Calculated properties

## CCHO + O → CCO + OH reaction with all species adsorbed on Mo(321)
harmonic transition-state theory on RPBE//rev-vdW-DF2 results
base-10 logarithm of the per-site forward rate constant in s⁻¹ at 200 °C and unit coverages: -4.4
base-10 logarithm of the per-site forward rate constant in s⁻¹ at 300 °C and unit coverages: -1.3
base-10 logarithm of the per-site forward rate constant in s⁻¹ at 400 °C and unit coverages: 0.8
common logarithm of the rate constant of the back reaction in s⁻¹ per site, at 300 °C and unit coverages: 2.7

## CHNH$_2$* → CHNH* + H* on Rh(111)
harmonic transition-state theory on r2SCAN+rVV10//rev-vdW-DF2 results
remark: the same calculation in rev-vdW-DF2 missed its lab check on barriers; the slab's lower magnetic state isn't used
log10 of the rate constant of the forward reaction in s⁻¹ at 200 °C: 4.3
log10 of the rate constant of the forward reaction in s⁻¹ at 300 °C: 6.0
log10 of the rate constant of the forward reaction in s⁻¹ at 400 °C: 7.1
common logarithm of the rate constant of the back reaction in s⁻¹ per site, at 300 °C and unit coverages: 2.9

## reaction N2H4* + CH3O* → CH3OH* + NH2NH* on N-terminated ε-TaN(10-11)
harmonic transition-state theory on RPBE//rev-vdW-DF2 results
base-10 logarithm of the per-site forward rate constant in s⁻¹ at 200 °C and unit coverages: 3.5
base-10 logarithm of the per-site forward rate constant in s⁻¹ at 300 °C and unit coverages: 5.1
base-10 logarithm of the per-site forward rate constant in s⁻¹ at 400 °C and unit coverages: 6.3
common logarithm of the rate constant of the back reaction in s⁻¹ per site, at 300 °C and unit coverages: 6.5

## surface decomposition of AlHI$_2$* to AlHI* + I* on the Al termination of Al$_3$Ti(110)
harmonic transition-state theory on optB88-vdW//rev-vdW-DF2 results
remark: the same calculation in rev-vdW-DF2 missed its lab check on barriers
log10 of the rate constant of the forward reaction in s⁻¹ at 200 °C: 9.9
log10 of the rate constant of the forward reaction in s⁻¹ at 300 °C: 10.3
log10 of the rate constant of the forward reaction in s⁻¹ at 400 °C: 10.6
common logarithm of the rate constant of the back reaction in s⁻¹ per site, at 300 °C and unit coverages: 12.2
log10 of the reactive sticking coefficient at 300 °C: 0.0

## elementary step SiH$_2$CH$_3$* → CH$_3$* + SiH$_2$* over the Si termination of C49-TiSi$_2$(021) indexed with a < c < b
harmonic transition-state theory on RPBE//rev-vdW-DF2 results
log10 of the rate constant of the forward reaction in s⁻¹ at 200 °C: -2.4
log10 of the rate constant of the forward reaction in s⁻¹ at 300 °C: 0.2
log10 of the rate constant of the forward reaction in s⁻¹ at 400 °C: 2.1
common logarithm of the rate constant of the back reaction in s⁻¹ per site, at 300 °C and unit coverages: 2.2

## reaction Ru(chd)(CO)3* → Ru(cyclo[CH2CHCHCHCHCH])(CO)3* + H* on Al-terminated RuAl(100), chd: 1,3-cyclohexadiene
harmonic transition-state theory on r2SCAN+rVV10//rev-vdW-DF2 results
remark: the same calculation in rev-vdW-DF2 missed its lab check on barriers; an adsorbed state has a lower form, perhaps behind a barrier; the barrier may be too low, as DFT didn't follow the whole path
log10 of the rate constant of the forward reaction in s⁻¹ at 200 °C: 8.1
log10 of the rate constant of the forward reaction in s⁻¹ at 300 °C: 9.2
log10 of the rate constant of the forward reaction in s⁻¹ at 400 °C: 10.0

## SiH$_2$OC(CH$_3$)(CHC(CH$_3$)(O))(ads) → SiHOC(CH$_3$)(CHC(CH$_3$)(O))(ads) + H(ads) on NiSi$_2$(111) (Si-terminated)
harmonic transition-state theory on optB88-vdW//rev-vdW-DF2 results
remark: the same calculation in rev-vdW-DF2 missed its lab check on barriers
log10 of the rate constant of the forward reaction in s⁻¹ at 200 °C: 6.8
log10 of the rate constant of the forward reaction in s⁻¹ at 300 °C: 7.8
log10 of the rate constant of the forward reaction in s⁻¹ at 400 °C: 8.6
common logarithm of the rate constant of the back reaction in s⁻¹ per site, at 300 °C and unit coverages: 6.8

## the reaction C6H6* → cyclo[CCHCHCHCHCH]* + H* on Ir(111)
harmonic transition-state theory on rev-vdW-DF2 results
remark: this method missed its lab check on barriers
log10 of the rate constant of the forward reaction in s⁻¹ at 200 °C: 2.2
log10 of the rate constant of the forward reaction in s⁻¹ at 300 °C: 4.2
log10 of the rate constant of the forward reaction in s⁻¹ at 400 °C: 5.7
common logarithm of the rate constant of the back reaction in s⁻¹ per site, at 300 °C and unit coverages: 7.6
log10 of the reactive sticking coefficient at 300 °C: 0.0

## reaction Ru(CH2CHCHCH2)(PhEt)* → Ru(PhEt)* + CH2CHCHCH2* on Ru(0001) precovered with 10.1 H per nm², 1.59 nm² cell, PhEt: ethylbenzene
harmonic transition-state theory on rev-vdW-DF2 results
remark: this method missed its lab check on clean surfaces' barriers; the barrier may be far too high, as the path may not begin at the reactant's lowest pose; the search may have missed a lower arrangement of the layer; the saddle is mainly another motion than the bond's breaking; may be too fast, as any rise to the separated fragments isn't counted
log10 of the rate constant of the forward reaction in s⁻¹ at 200 °C: -4.3
log10 of the rate constant of the forward reaction in s⁻¹ at 300 °C: -1.0
log10 of the rate constant of the forward reaction in s⁻¹ at 400 °C: 1.3
common logarithm of the reaction probability per surface collision from the gas phase at 300 °C, layer blocking not included: 0.0

## surface decomposition of Al(C$_2$H$_5$)I* to Al(C$_2$H$_5$)* + I* on the Al termination of Al$_3$Ta(110)
harmonic transition-state theory on r2SCAN+rVV10//rev-vdW-DF2 results
remark: the same calculation in rev-vdW-DF2 missed its lab check on barriers; the saddle has no imaginary mode on a rigid slab
log10 of the rate constant of the forward reaction in s⁻¹ at 200 °C: 9.2
log10 of the rate constant of the forward reaction in s⁻¹ at 300 °C: 9.8
log10 of the rate constant of the forward reaction in s⁻¹ at 400 °C: 10.2
common logarithm of the rate constant of the back reaction in s⁻¹ per site, at 300 °C and unit coverages: 12.8

## MoOCl$_4$ + SiCl$_3$ → MoOCl$_3$ + SiCl$_4$ reaction with all species adsorbed on the Si-terminated (112) surface of the tetragonal phase of MoSi$_2$
harmonic transition-state theory on RPBE//rev-vdW-DF2 results
remark: the surface itself rearranges; a lower path, on which other bonds change too, may exist; a much lower path may exist; further bonds break past the saddle
base-10 logarithm of the per-site forward rate constant in s⁻¹ at 200 °C and unit coverages: -10.0
base-10 logarithm of the per-site forward rate constant in s⁻¹ at 300 °C and unit coverages: -5.9
base-10 logarithm of the per-site forward rate constant in s⁻¹ at 400 °C and unit coverages: -3.1

## the reaction cyclo[CH2CH2CHCHCH]* → CpH* + H* on Co(0001)
harmonic transition-state theory on rev-vdW-DF2 results
remark: this method missed its lab check on barriers
log10 of the rate constant of the forward reaction in s⁻¹ at 200 °C: 11.3
log10 of the rate constant of the forward reaction in s⁻¹ at 300 °C: 11.6
log10 of the rate constant of the forward reaction in s⁻¹ at 400 °C: 11.8
common logarithm of the rate constant of the back reaction in s⁻¹ per site, at 300 °C and unit coverages: 7.4

## the reaction CHCHC* → CHC* + CH* on Ru/Si-terminated CsCl-type RuSi(110)
harmonic transition-state theory on rev-vdW-DF2 results
remark: this method missed its lab check on barriers
log10 of the rate constant of the forward reaction in s⁻¹ at 200 °C: -1.6
log10 of the rate constant of the forward reaction in s⁻¹ at 300 °C: 1.1
log10 of the rate constant of the forward reaction in s⁻¹ at 400 °C: 2.9
common logarithm of the rate constant of the back reaction in s⁻¹ per site, at 300 °C and unit coverages: 7.8

## splitting of Al(CH$_3$)$_3$I* into Al(CH$_3$)$_2$I* and CH$_3$* on Al-terminated γ-TiAl(110)
harmonic transition-state theory on RPBE//rev-vdW-DF2 results
remark: only an estimate, as no saddle converged; a reactant or product has no intact minimum; further bonds break past the saddle
log10 of the rate constant of the forward reaction in s⁻¹ at 200 °C: 8.8
log10 of the rate constant of the forward reaction in s⁻¹ at 300 °C: 9.5
log10 of the rate constant of the forward reaction in s⁻¹ at 400 °C: 10.1

## reaction NH$_3$* + Cl* → NH$_2$* + HCl* on the Al/Co-terminated CoAl(110) surface
harmonic transition-state theory on r2SCAN+rVV10//rev-vdW-DF2 results
remark: the same calculation in rev-vdW-DF2 missed its lab check on barriers; the slab's lower magnetic state isn't used
base-10 logarithm of the per-site forward rate constant in s⁻¹ at 200 °C and unit coverages: -5.7
base-10 logarithm of the per-site forward rate constant in s⁻¹ at 300 °C and unit coverages: -2.5
base-10 logarithm of the per-site forward rate constant in s⁻¹ at 400 °C and unit coverages: -0.3
common logarithm of the rate constant of the back reaction in s⁻¹ per site, at 300 °C and unit coverages: 11.7

## the reaction Nb(CO)* → Nb* + CO* on Si-terminated NbSi2(10-12)
harmonic transition-state theory on r2SCAN+rVV10//rev-vdW-DF2 results
remark: the same calculation in rev-vdW-DF2 missed its lab check on barriers; the surface itself rearranges
log10 of the rate constant of the forward reaction in s⁻¹ at 200 °C: 4.0
log10 of the rate constant of the forward reaction in s⁻¹ at 300 °C: 5.7
log10 of the rate constant of the forward reaction in s⁻¹ at 400 °C: 6.9
common logarithm of the rate constant of the back reaction in s⁻¹ per site, at 300 °C and unit coverages: 7.5

## the reaction CHOH* → COH* + H* on Ni(111)
harmonic transition-state theory on rev-vdW-DF2 results
remark: this method missed its lab check on barriers
log10 of the rate constant of the forward reaction in s⁻¹ at 200 °C: 12.7
log10 of the rate constant of the forward reaction in s⁻¹ at 300 °C: 12.8
log10 of the rate constant of the forward reaction in s⁻¹ at 400 °C: 12.9
common logarithm of the rate constant of the back reaction in s⁻¹ per site, at 300 °C and unit coverages: 5.5

## reaction Ti(N(CH3)2)Cl2* → Ti(N(CH3)2)Cl* + Cl* on N/Ti-terminated TiN(100)
harmonic transition-state theory on rev-vdW-DF2 results
remark: this method missed its lab check on barriers
log10 of the rate constant of the forward reaction in s⁻¹ at 200 °C: 2.1
log10 of the rate constant of the forward reaction in s⁻¹ at 300 °C: 4.0
log10 of the rate constant of the forward reaction in s⁻¹ at 400 °C: 5.4
common logarithm of the rate constant of the back reaction in s⁻¹ per site, at 300 °C and unit coverages: 9.9

## surface reaction Al(N(CH$_3$)$_2$)3Cl(ads) → Al(N(CH$_3$)$_2$)3(ads) + Cl(ads) on θ-CuAl$_2$(001) with Al termination
harmonic transition-state theory on RPBE//rev-vdW-DF2 results
log10 of the rate constant of the forward reaction in s⁻¹ at 200 °C: 7.4
log10 of the rate constant of the forward reaction in s⁻¹ at 300 °C: 8.5
log10 of the rate constant of the forward reaction in s⁻¹ at 400 °C: 9.3
common logarithm of the rate constant of the back reaction in s⁻¹ per site, at 300 °C and unit coverages: 5.3

## SiCl$_2$F$_2$* -> SiCl$_2$F* + F* on PtSi(011) with Si termination, in the b < a < c setting
harmonic transition-state theory on optB88-vdW//rev-vdW-DF2 results
remark: the same calculation in rev-vdW-DF2 missed its lab check on barriers
log10 of the rate constant of the forward reaction in s⁻¹ at 200 °C: 3.5
log10 of the rate constant of the forward reaction in s⁻¹ at 300 °C: 5.1
log10 of the rate constant of the forward reaction in s⁻¹ at 400 °C: 6.1
common logarithm of the rate constant of the back reaction in s⁻¹ per site, at 300 °C and unit coverages: -4.7
log10 of the reactive sticking coefficient at 300 °C: -7.6

## chlorine transfer from adsorbed SiH$_2$Cl$_2$ to the Si-terminated TiSi(210) surface (b < c < a setting) to form adsorbed SiH$_2$Cl
harmonic transition-state theory on RPBE//rev-vdW-DF2 results
remark: it probably has a faster way to split
log10 of the rate constant of the forward reaction in s⁻¹ at 200 °C: 12.3
log10 of the rate constant of the forward reaction in s⁻¹ at 300 °C: 12.4
log10 of the rate constant of the forward reaction in s⁻¹ at 400 °C: 12.4
common logarithm of the rate constant of the back reaction in s⁻¹ per site, at 300 °C and unit coverages: 8.3
log10 of the reactive sticking coefficient at 300 °C: -1.6

## elementary step NH$_3$* + iPr-amd* → NH$_2$* + HiPr-amd* over Cu(111), HiPr-amd: N,N'-diisopropylacetamidine, iPr-amd: N,N'-diisopropylacetamidinate
harmonic transition-state theory on rev-vdW-DF2 results
remark: this method missed its lab check on barriers
base-10 logarithm of the per-site forward rate constant in s⁻¹ at 200 °C and unit coverages: 3.9
base-10 logarithm of the per-site forward rate constant in s⁻¹ at 300 °C and unit coverages: 5.2
base-10 logarithm of the per-site forward rate constant in s⁻¹ at 400 °C and unit coverages: 6.1
common logarithm of the rate constant of the back reaction in s⁻¹ per site, at 300 °C and unit coverages: 9.0

## SiClF(ads) → SiCl(ads) + F(ads) on NiSi(010) (Ni/Si termination, b < a < c)
harmonic transition-state theory on r2SCAN+rVV10//rev-vdW-DF2 results
remark: the same calculation in rev-vdW-DF2 missed its lab check on barriers
log10 of the rate constant of the forward reaction in s⁻¹ at 200 °C: 7.6
log10 of the rate constant of the forward reaction in s⁻¹ at 300 °C: 8.4
log10 of the rate constant of the forward reaction in s⁻¹ at 400 °C: 9.1
common logarithm of the rate constant of the back reaction in s⁻¹ per site, at 300 °C and unit coverages: 5.5

## reaction AlH2(MeCp)* → AlH2* + (MeCp)* on Al/Sc-terminated Al3Sc(111)
harmonic transition-state theory on optB88-vdW//rev-vdW-DF2 results
remark: the same calculation in rev-vdW-DF2 missed its lab check on barriers; DFT didn't follow the whole path
log10 of the rate constant of the forward reaction in s⁻¹ at 200 °C: 10.6
log10 of the rate constant of the forward reaction in s⁻¹ at 300 °C: 10.9
log10 of the rate constant of the forward reaction in s⁻¹ at 400 °C: 11.2
common logarithm of the rate constant of the back reaction in s⁻¹ per site, at 300 °C and unit coverages: 3.4
log10 of the reactive sticking coefficient at 300 °C: 0.0

## reaction Mo((CH3)3CN)(NH)* → Mo((CH3)3CNH)N* on Mo/N-terminated β-Mo2N(001)
harmonic transition-state theory on rev-vdW-DF2 results
remark: this method missed its lab check on barriers; the program warned about an electronic state
log10 of the rate constant of the forward reaction in s⁻¹ at 200 °C: -14.9
log10 of the rate constant of the forward reaction in s⁻¹ at 300 °C: -10.1
log10 of the rate constant of the forward reaction in s⁻¹ at 400 °C: -6.7

## CH$_3$N* -> CH$_2$N* + H* on δ-Ni$_2$Si(100) with Ni termination, in the b < a < c setting
harmonic transition-state theory on optB88-vdW//rev-vdW-DF2 results
remark: the same calculation in rev-vdW-DF2 missed its lab check on barriers
log10 of the rate constant of the forward reaction in s⁻¹ at 200 °C: 5.5
log10 of the rate constant of the forward reaction in s⁻¹ at 300 °C: 6.7
log10 of the rate constant of the forward reaction in s⁻¹ at 400 °C: 7.6
common logarithm of the rate constant of the back reaction in s⁻¹ per site, at 300 °C and unit coverages: 8.1

## surface reaction MoCl$_4$(ads) + SiH$_3$(ads) → MoCl$_3$(ads) + SiH$_3$Cl(ads) on Si-terminated Mo$_3$Si(110)
harmonic transition-state theory on optB88-vdW//rev-vdW-DF2 results
remark: the same calculation in rev-vdW-DF2 missed its lab check on barriers
base-10 logarithm of the per-site forward rate constant in s⁻¹ at 200 °C and unit coverages: 5.1
base-10 logarithm of the per-site forward rate constant in s⁻¹ at 300 °C and unit coverages: 6.4
base-10 logarithm of the per-site forward rate constant in s⁻¹ at 400 °C and unit coverages: 7.4
common logarithm of the rate constant of the back reaction in s⁻¹ per site, at 300 °C and unit coverages: 1.7

## cleavage of hydrogen from surface-bound CHNH, with CNH and H both staying adsorbed, on tetragonal WSi$_2$(112) terminated by silicon
harmonic transition-state theory on optB88-vdW//rev-vdW-DF2 results
remark: the same calculation in rev-vdW-DF2 missed its lab check on barriers; the surface itself rearranges; the barrier may be too low, as DFT didn't follow the whole path
log10 of the rate constant of the forward reaction in s⁻¹ at 200 °C: 2.4
log10 of the rate constant of the forward reaction in s⁻¹ at 300 °C: 4.2
log10 of the rate constant of the forward reaction in s⁻¹ at 400 °C: 5.5
common logarithm of the rate constant of the back reaction in s⁻¹ per site, at 300 °C and unit coverages: 3.6

## the reaction CHOH* → HCO* + H* on Pt(111)
harmonic transition-state theory on optB88-vdW//rev-vdW-DF2 results
remark: the same calculation in rev-vdW-DF2 missed its lab check on barriers
log10 of the rate constant of the forward reaction in s⁻¹ at 200 °C: 11.8
log10 of the rate constant of the forward reaction in s⁻¹ at 300 °C: 12.1
log10 of the rate constant of the forward reaction in s⁻¹ at 400 °C: 12.3
common logarithm of the rate constant of the back reaction in s⁻¹ per site, at 300 °C and unit coverages: 8.6

## Cl* + Si$_3$H$_8$* → HCl* + SiH$_3$SiH$_2$SiH$_2$* on Si-terminated CoSi$_2$(111)
harmonic transition-state theory on rev-vdW-DF2 results
remark: this method missed its lab check on barriers; an adsorbed state has a lower form, perhaps behind a barrier; a lower path, on which other bonds change too, may exist; a lower minimum lies just before the saddle; DFT didn't follow the whole path
base-10 logarithm of the per-site forward rate constant in s⁻¹ at 200 °C and unit coverages: 3.7
base-10 logarithm of the per-site forward rate constant in s⁻¹ at 300 °C and unit coverages: 5.2
base-10 logarithm of the per-site forward rate constant in s⁻¹ at 400 °C and unit coverages: 6.2